Computed values

With PBEsol, we obtain for cubic Cs₄S₄Se (P4̄3m, No. 215) (+4.5% isotropic strain within the (111) plane) a strain energy of 7.796 meV/atom and an average in-plane stress (tensile positive) of 0.677 GPa.